First-principles data

Crystal & Space group & Case & Method & Remark & Result \\
\hline
nitrogen substituting for oxygen near the interface of amorphous HfO2 on amorphous InGaZn4O7 & - & distance to interface 2 = 4.0 Å, in a-InGaZn4O7, nearest neighbors 1 × Ga, 2 × Zn & HSE06 & one site in one model; a metastable level; the glass itself may hold the carrier; this method missed its lab check; includes rebonding & mass-weighted displacement ΔQ between the charge states (+1/0) 12.5 amu^½ Å \\
amorphous phase of In-Ga-Zn-O with 1:1:4 cation stoichiometry & - & In atom (bonded to 5 O; 3.97 Å from the defect) at an O vacancy holding one H (charge -1; as H on metal; the missing O was bonded to 1 Ga and 2 Zn; nearest metals Ga at 1.6 Å, Zn at 1.7 Å, Zn at 2.3 Å, Zn at 3.1 Å and Zn at 3.2 Å) & r2SCAN & not checked against measurements; a learned potential made the glass; metals trap two of the electrons, and in HSE06 such forms are almost never as stable as charge +1; without the cell's charged background, about 0.2 eV higher per unit of positive charge; with the core hole its sign may differ & initial-state In 1s binding-energy shift (relative to its element's mean in the defect-free film) -0.05 eV; initial-state In 1s binding-energy shift (relative to the same atom without the defect) 0.02 eV \\
CH3C(CH3)O* + O* -> CH3C(CH2)O* + OH* on W (110) & - & - & optB88-vdW//rev-vdW-DF2 & the same calculation in rev-vdW-DF2 missed its lab check & activation barrier from the separately adsorbed reactants 1.40 eV \\
pair of substitutional C atoms on adjacent top and bottom Se sites in freestanding monolayer 2H-WSe2 & - & - & dielectric-dependent range-separated hybrid r2SCAN & a charge is only barely stable; such values missed their lab check & transition level above valence band (+1/0) 0.10 eV; transition level below conduction band (+1/0) 2.48 eV; transition level relative to the vacuum level (+1/0) -5.67 eV \\
polar orthorhombic (Pca21) HfO2 with Nd on 6.25% of the cation sites and compensating vacancies on 1.56% of the O sites & - & (111) film at +2% biaxial strain, one quasi-random Hf30Nd2O63 cell, lowest unconstrained path found for polarization reversal in 32 formula units & r2SCAN & not checked against measurements & switching barrier 40.5 meV per formula unit \\
cubic Y2O3 & #206 & O interstitial, net spin moment: 0 μB for charge 0, 1 μB for charge -1, metastable defect configuration for charge 0 & HSE06 & one charge is never the lowest (negative U) & mass-weighted displacement ΔQ between the charge states (0/-1) 5.58 amu^½ Å; largest displacement of an atom between the charge states (0/-1) 1.08 Å \\
amorphous phase of In-Ga-Zn-O with 1:4:1 cation stoichiometry & - & H atom (of a hydroxyl; nearest O at 0.969 and 2.36 Å; its O has Ga at 2.02 Å (which has 5 O), In at 2.17 Å (6 O), Zn at 2.23 Å (4 O)) at interstitial H (charge -1; as a hydroxyl; nearest metals Ga at 2.5 Å, Zn at 2.7 Å, In at 2.7 Å, Ga at 3.0 Å and In at 3.0 Å) & LAK on r2SCAN geometries & such values missed their lab check, which had only other elements; a learned potential made the glass; it may ionize in a larger cell; metals trap two of the electrons, and in HSE06 such forms are almost never as stable as charge +1; includes a lasting rearrangement of the glass & quadrupole coupling C_Q of ²H 0.290 MHz; field-gradient asymmetry η 0.01 \\
amorphous In-Ga-Zn oxide (In:Ga:Zn = 1:1:2) & - & O vacancy holding one H (charge 0; with one electron trapped on metals) & r2SCAN & not checked against measurements; a learned potential made the glass; such forms are almost never the stable ones; some sites may ionize in a larger cell; some sites have a separate and much higher structure than the next lower charge's & standard deviation of the whole ESR pattern from In, Ga and H hyperfine splittings (mean over 22 sites) 276.7 mT; standard deviation of the whole ESR pattern from In, Ga and H hyperfine splittings (lowest of 22 sites) 24.1 mT; standard deviation of the whole ESR pattern from In, Ga and H hyperfine splittings (highest of 22 sites) 600.1 mT; scatter (1σ) of the standard deviation of the whole ESR pattern from In, Ga and H hyperfine splittings (over 22 sites) 201.5 mT \\
cubic ordered Ga0.25Al0.75P & #215 & In substitutional on Ga, ordered alloy & DD-RSH-CAM & - & only stable charge 0.00 e \\
x = 1.75 composition of a-SiOₓ modeled by Si40O70 & - & reaction Si-O + H2 → Si-H + H-O of one molecule with one Si-O bond, one bond chosen as representative, 1.62 Å long, coordination 4 O at the attacked Si and 2 Si at the leaving O, angle at that O 125° & r2SCAN+rVV10 & the glass is a bond-switching model & zero-point correction to the energy of the molecule beside the bond before it reacts (relative to the free gas and the empty glass) 0.15 eV; zero-point correction to the transition-state energy (relative to the free gas and the empty glass) 0.13 eV; zero-point correction to the reaction energy (from the free gas and the empty glass) 0.27 eV \\
MgO & - & defect pair of a Li substitutional on Mg and a N substitutional on O, charge 0, spin 1, about C2v symmetry, nucleus: N with 5 Mg at 2.19 to 2.25 Å and 1 Li at 2.28 Å, part of the defect and with the most spin & DD-PBE0 on HSE06 geometries & - & isotropic ¹⁴N hyperfine coupling a 12.0 MHz; axial ¹⁴N hyperfine coupling b (A∥ = a + 2b) -19.8 MHz; quadrupole coupling eQVzz/h of ¹⁴N -7.63 MHz; net spin on the atom (in its Voronoi cell) 1.624 electrons \\
Al2O3 on As-terminated In0.5Ga0.5As(001) & - & As atom (bonded to 1 H at 1.52 Å, 1 Ga at 2.45 Å and 2 In at 2.60 to 2.61 Å; bonded to the added H; 9.4 Å into the In0.5Ga0.5As from the other interface) at As on Ga's site with added H (charge +1; 8.8 Å into the In0.5Ga0.5As from the interface) in a stack & HSE06 ΔSCF & atoms' shifts narrowly missed their lab check; one small model of the interface; the alloy is an ordered stand-in & core-level As 3d binding-energy shift (relative to the same atom without the defect) 0.07 eV \\
tetragonal polymorph of Hf0.5Zr0.5O2 (P42/nmc) with 6.25% of its cation sites taken by Ba and 6.25% by W & - & relaxed lattice parameters and positions (zero stress), one Hf14Zr14Ba2W2O64 SQS, no configurational averaging & r2SCAN+rVV10 & not checked against measurements; the tetragonal cell is distorted, and is tetragonal only on average & Hill bulk modulus 186 GPa; Hill shear modulus 53 GPa \\
NbAl3 & I4/mmm & Ga on Al's site, the lowest of the inequivalent sites & r2SCAN & - & Bader charge of Ga -0.58 e; magnetic moment of Ga 0 μB; relaxation volume 0.0 Å³; shortest Ga-Nb distance 2.70 Å; shortest Ga-Al distance 2.88 Å \\
zircon-type HfSiO4 & - & Ge substitutional on Hf, charge +1, spin 1/2, about C1 symmetry, nucleus: Si with 4 O at 1.57 to 1.67 Å, 1.67 Å from the atom with the most spin & HSE06 & the isotropic part lacks core polarization & isotropic ²⁹Si hyperfine coupling a 27.1 MHz; axial ²⁹Si hyperfine coupling b (A∥ = a + 2b) -0.70 MHz \\
trigonal Cu2Al3 & #164 & free-standing (0001) slab, 2.99 nm thick,, [11-20] transport at 300 K, 30 atomic layers, two Al-terminated surfaces with an as-cut outer Al–Cu interlayer distance of 0.95 Å & PBEsol on rescaled r2SCAN geometries & not checked against measurements; run without spin, though it may be magnetic & ballistic conductance per width (Fermi level shifted by -0.2 eV) 21.4 G₀/nm; ballistic conductance per width (Fermi level shifted by -0.1 eV) 22.2 G₀/nm; ballistic conductance per width (Fermi level shifted by +0.1 eV) 20.9 G₀/nm; ballistic conductance per width (Fermi level shifted by +0.2 eV) 20.0 G₀/nm \\
3R-InSe & - & interstitial Au, optimal growth conditions for doping, Au at 0 eV on a chemical-potential scale where the pure element is 0 & r2SCAN+rVV10 with HSE06 band edges & a lower state may be missing; the defect may not keep this charge in a larger cell; not checked against measurements & formation energy with Fermi level at valence band top (charge +2) 1.44 eV \\
amorphous phase of In-Ga-Zn-O with 4:1:1 cation stoichiometry & - & O atom (bonded to 1 In, 1 Ga and 2 Zn; 3.90 Å from the defect) at interstitial H (charge -1; as a hydroxyl; nearest metals Zn at 2.4 Å, In at 2.7 Å, In at 3.1 Å, Ga at 3.1 Å and Ga at 3.2 Å) & LAK on r2SCAN geometries & such values missed their lab check; a learned potential made the glass; it may ionize in a larger cell; metals trap two of the electrons, and in HSE06 such forms are almost never as stable as charge +1; includes a lasting rearrangement of the glass & quadrupole coupling C_Q of ¹⁷O -3.30 MHz \\
Si-Si bond oxidation of SiH(OSiH3)(SiH3)-SiH3 (cluster model of silicon's native oxide) by H2O2 with HCl in aqueous solution & - & microsolvated by 3 additional waters, 1 M etchant with its components preassociated, oxidation in a single step & PBE0-D3(BJ)/SMD//B3LYP-D4 & this method missed its lab check & Gibbs energy of the reactant complex relative to the separated reactants (25 °C) 28.7 kJ/mol; Gibbs energy of the transition state relative to the separated reactants (2 Si-O bonds form, Si-Si breaks, O-O breaks and 2 H transfers, 25 °C) 107.1 kJ/mol; Gibbs energy of the product complex relative to the separated reactants (25 °C) -477.3 kJ/mol \\
hydroxylated (0001) slab of hexagonal La2O3 (OH coverage: 10.0 nm⁻²) & - & surface O atom (bonded to 3 La, and to B of the adsorbate; 0.8 Å below the adsorbate-free surface's top heavy atom) beside reacted B2H6 (rearranged), at a coverage of 0.83/nm² & PBEsol ΔSCF on r2SCAN+rVV10 geometries & its lab check passed, but had no case like this; one of several forms of this termination; the surface is metastable, as it has a lower form; other products may be lower; a little less sure, as it converged slowly & core-level O 1s binding energy (from the vacuum level of the adsorbate-free surface, calibrated to one measured line) 533.96 eV \\
monoclinic ZrO2 & - & defect pair of an Al substitutional on Zr and a Cl substitutional on O, charge -1, spin 1/2, on the O site with 3 Zr at a mean 2.09 Å, about C1 symmetry, nucleus: Zr with 7 O at 2.03 to 2.33 Å, 3.96 Å from the atom with the most spin & DD-PBE0 on HSE06 geometries & hardly checked against measurements for such a metal; much of the isotropic part may be the PAW potential's error; the isotropic part is numerically unsure by about 3 MHz; the orbital term is left out, and may be large; the isotropic part lacks core polarization & isotropic ⁹¹Zr hyperfine coupling a 6.01 MHz \\
MIM structure with a monoclinic ZrO2(010) dielectric and TiN(001) electrodes & - & O atom (bonded to 2 Zr at 1.92 to 2.07 Å and 1 Ti at 2.07 Å; 3.3 Å from the defect's centre; 2.0 Å into the monoclinic ZrO2(010) from the electrode's outer plane) at Cl on O's site (2.3 Å into the monoclinic ZrO2(010) from the electrode's outer plane) in a stack & r2SCAN & one small model of the interface; the stack has a lower, rebuilt form; includes a wider rearrangement of the stack; the stack's own moments are left out & Bader charge of O (ground state) -1.29 e; gain of electrons on the atom with a core hole (in the bands within about 1 eV of the Fermi level) -0.01 \\
amorphous phase of In-Ga-Zn-O with 5:1:3 cation stoichiometry & - & Zn atom (bonded to 4 O at 1.94 to 2.04 Å), undefected host, quenched structure no. 6 & LAK on r2SCAN geometries & such values missed their lab check; a learned potential made the glass & quadrupole coupling C_Q of ⁶⁷Zn 18.9 MHz \\
Si & - & defect pair of a substitutional Au atom and a substitutional Ga atom, charge +1, spin 1/2, about Cs symmetry, nucleus: Si with 3 Si at 2.33 to 2.37 Å and 1 Au at 2.44 Å, 4.09 Å from the atom with the most spin, mean of 2 alike & PBEsol on HSE06 geometries & rough, as it's sensitive to the k-mesh; the isotropic part lacks core polarization & isotropic ²⁹Si hyperfine coupling a -13.9 MHz; axial ²⁹Si hyperfine coupling b (A∥ = a + 2b) -6.72 MHz \\
Mo(110), with half a layer of O in threefold hollows (2×1) & - & C atom (in C4H10O3P; bonded to 2 H and 2 C; one of 2 alike) of reacted BuPO3H2 (split into C4H10O3P (on Mo) and H (on O)), coverage 0.55 per nm² & PBEsol ΔSCF on r2SCAN+rVV10 geometries & its lab check passed, but had no case like this; other products may be lower & core-level C 1s binding energy (from the Fermi level, calibrated to one measured line) 285.10 eV \\
hydroxylated α-cristobalite SiO2(101) (single silanols, 4.9 OH/nm²) & - & band of the Zr-O stretch of OH bonded to Zr (mixed with the bend of OH bonded to Zr; 2 modes per cell) at the reacting site before the step Zr-O-H* + HfCl4 → Zr-O-HfCl3* + HCl (earlier: ZrCl4 binds at O-H and loses Cl as HCl, then H2O replaces the grafted group's Cl with OH, releasing HCl (three times)), A_cell = 1.6 nm² & PBEsol & not checked against measurements; less sure, as it couples to atoms that were held; rough, from few k-points & infrared intensity (per cell, summed over both in-plane directions) 320 km/mol \\
reaction Ru(EtCp)(dmpd)* → Ru(EtCp)* + dmpd* on Ru(10-15) precovered with 5.9 O per nm² & - & 1.69 nm² cell, dmpd: 2,4-dimethylpentadienyl & r2SCAN+rVV10//rev-vdW-DF2 & the same calculation in rev-vdW-DF2 missed its lab check on clean surfaces' barriers; the layer rearranges into a higher form than its reference, and a lower one may exist; the barrier may be far too high, as the path may not begin at the reactant's lowest pose; the search may have missed a lower arrangement of the layer & activation barrier from the adsorbed reactant 0.89 eV \\
α-AlF3(01-12) at its sixfold site & - & reaction Al(HCOO)* + F* + HCOOH(g) → Al(HCOO)2* + HF(g) at a top Al atom (originally bonded to 6 F), 1.92 nm² cell & HSE06-D3(BJ)//r2SCAN+rVV10 & not checked against measurements; a state may be metastable & reaction energy of the ligand's uptake -0.15 eV \\
an α-In2Se3-type monolayer of GaInSe2Te (Se-Ga-Te-In-Se from the bottom) & - & the polar form is the one with its fourfold metal below, in the reversed form with its fourfold metal above, on the polar form's lattice & r2SCAN & not checked against measurements & electrostatic potential step (vacuum above minus below) 1.023 V \\
interstitial O near the a-Al2O3/a-InGaZn4O7 interface & - & 4.3 Å into the amorphous InGaZn4O7 from interface 1, bonded to 1 Ga + 1 In + 2 Zn at charge 0, bonded to 2 Al + 1 In + 1 Zn at charge -2 & HISS & one site in one model; shallow levels aren't counted; includes a wider rearrangement of the stack; the defect moves or rebonds away from this site; its depth differs with its charge & stable charge with the Fermi level at the VBM of amorphous InGaZn4O7 0.00 e; stable charge with the Fermi level at the CBM of amorphous InGaZn4O7 -2 e \\
H interstitial in amorphous In-Ge-O (In:Ge = 5:1) & - & - & r2SCAN & a learned potential made the glass; not checked against measurements; in r2SCAN it would probably ionise first at some sites & standard deviation over sites of the lowest single-hop barrier (charge -1, H moves among the metals) 0.27 eV \\
tetragonal (P42/nmc) Hf0.75Zr0.25O2 with Ti on 6.25% of the cation sites & - & stress-free, one quasi-random Hf23Zr7Ti2O64 cell & r2SCAN+rVV10 & this method missed its lab check & energy relative to the polar Pca21 phase 51.5 meV per formula unit \\